DFT results

When the point defect Vac_{Al} in tetragonal ordered In0.75Al0.25Sb in I-42m (in the growth environment that most promotes this defect) is calculated with r2SCAN+rVV10 with HSE06 band edges, the formation energy at the VBM for charge state -1 is 2.46 eV, the formation energy at the VBM for charge state -2 is 2.81 eV and the formation energy at the VBM for charge state -3 is 3.39 eV. We ran r2SCAN on the monoclinic Ca2FePtO6(001) surface in P2_1/c (Ca2O2-terminated, with 2 O beneath) and found that its work function is 3.40 eV. We ran r2SCAN on a random alloy of Sn0.881Si0.119O2 in P42/mnm and found that its enthalpy of mixing is 46.9 meV atom⁻¹, its regular-solution coefficient of the mixing energy is 1.342 eV per shared site, its crystal density is 6.71 g/cm^3 and its excess volume over the linear Vegard interpolation between end members is 0.3 %. When the point defect Cr_{Nb} in fergusonite LaNbO4 in C2/c is calculated with HSE06, the charge-state transition level (+1/0) referenced to the VBM is 2.05 eV, the charge-state transition level (+1/0) under the CBM is 3.32 eV, the charge-state transition level (0/−1) referenced to the VBM is 2.60 eV, the charge-state transition level (0/−1) under the CBM is 2.76 eV, the charge-state transition level (−1/−2) referenced to the VBM is 3.83 eV and the charge-state transition level (−1/−2) under the CBM is 1.54 eV. When Ba on K's site in K4Er3ScO8 in R-3m (site 9e at 0.5 0 0) is calculated with r2SCAN with HSE06 band edges (remark: further charges may be stable), the number of unpaired electrons per defect of charge +1 is 0.00 and the number of unpaired electrons per defect of charge 0 is 1. We ran r2SCAN on the neutral point defect Vac_{Ca} in γ-Ca2SiO4 in Pnma (lattice site 4a (0 0 0), μ_Ca at the Ca-rich limit) and found that its formation enthalpy is 10.01 eV. When the tetragonal K6Co2O5(110) surface in P4_2/mnm (K6Co2O6-terminated, with K beneath, from the bulk band edges) is calculated with r2SCAN+U (remark: The ionisation energy lies outside the usual range, so it may be wrong), the E_vac − E_CBM is 0.47 eV. We ran HSE06 on the tetragonal RbGdTe4(100) surface in P4/nbm (terminated by 2 Te, with RbGd beneath, from the bulk band edges) and found that its E_vac − E_CBM is 3.54 eV. When the triclinic CoC8O4F4·4H2O(1-10) surface in P-1 (H-terminated, with OH, a half-occupied layer of O, H and F beneath) is calculated with r2SCAN+U+rVV10, the perpendicular relaxation of the outermost hydrogen atoms away from the slab's central plane is 0.12 Å. When the Vac_{F}-La_{Ca} complex in cubic CaF2 in Fm-3m is calculated with HSE06 (remark: La_Ca–v_F(+2) is lower with its parts further apart), the binding energy of the complex for Fermi level at the host's own trapped hole's level (energy cost of separating the pair) is -0.88 eV and the binding energy of the complex for EF = Ev + Eg/2 (energy cost of separating the pair) is -0.88 eV. When the rhombohedral Rh2AuSn4(0001) surface in R-3m (Sn-terminated, with Rh beneath) is calculated with r2SCAN, the mean tensile surface stress (τ11 + τ22)/2 is 1.1 N/m. We ran r2SCAN with HSE06 band edges on interstitial O in MgHf2O5 in Cmcm and found that its number of unpaired electrons per defect of charge +2 is 0.00, its number of unpaired electrons per defect of charge +1 is 1, its number of unpaired electrons per defect of charge 0 is 0.00, its number of unpaired electrons per defect of charge -1 is 1 and its number of unpaired electrons per defect of charge -2 is 0.00. When a small electron polaron in trigonal Li2HfF6 in P-31m is calculated with r2SCAN, the stabilisation energy of the self-trapped state is 1.51 eV, the level depth from the CBM (E_CBM − E) is 3.20 eV, the energy cost of the lattice distortion is 1.69 eV and the hopping barrier is 0.50 eV. We ran r2SCAN with HSE06 band edges on the point defect F_{O} in monoclinic SrSnV2O8 in C2/c (8f (0.04, 0.28, 0.09)) and found that its 300 K emission peak width (FWHM) for capture of a VBM hole by the 0 charge state is 0.73 eV. When the point defect Cl_{O} in monoclinic BaZn2(PO4)2 in P2_1/c (4e site at (0.44, 0.65, 0.62), most favorable growth conditions for the defect) is calculated with r2SCAN with HSE06 band edges, the formation energy at the VBM for charge state +1 is -1.62 eV, the formation energy at the VBM for charge state 0 is 2.97 eV and the formation energy at the VBM for charge state -1 is 5.99 eV. When the point defect Al_{Sn} in orthorhombic HfSnO4 in Cmmm is calculated with r2SCAN with HSE06 band edges (remark: further charges may be stable), the luminescence band width at 300 K for capture of an electron by the defect with charge 0 is 0.70 eV. We ran r2SCAN on the orthorhombic SbP2O6(110) surface in Cmcm (SbO-terminated, with O beneath) and found that its perpendicular relaxation of the outermost antimony atoms away from the slab's central plane is -0.08 Å and its perpendicular relaxation of the outermost oxygen atoms away from the slab's central plane is 0.07 Å. We ran r2SCAN on the neutral point defect Vac_{Fe} in orthorhombic HoFeC2 in Amm2 (Fe-rich limit) and found that its formation enthalpy is 1.14 eV. When the (100) surface of ZrCuSiP in P4/nmm (ending in ZrCuSiP over ZrCuSiP) is calculated with r2SCAN, the work function is 4.63 eV. We ran r2SCAN on the trigonal Ti2Co3Ga(11-20) surface in P-3m1 (Ti2Co3Ga-terminated, with Ti2Co3Ga beneath) and found that its work function is 4.38 eV. We ran r2SCAN on the monoclinic BaSnGeO5(110) surface in C2/c (O-terminated, with Ba beneath) and found that its γ_surf is 0.93 J m⁻². When the (010) surface of La6BO6N3 in Cmcm (ending in 2 O over LaN) is calculated with r2SCAN, the perpendicular relaxation of the outermost oxygen atoms away from the slab's central plane is -0.12 Å. When the point defect Sb_{Se} in ullmannite-type BiIrSe (in the growth environment that most promotes this defect) is calculated with r2SCAN with HSE06 band edges, the formation energy at the VBM for charge state 0 is 1.23 eV and the formation energy at the VBM for charge state -1 is 1.30 eV. When the (11-20) surface of In6Bi in R-3 (ending in In over In and In) is calculated with r2SCAN, the perpendicular relaxation of the outermost indium atoms away from the slab's central plane is -0.36 Å.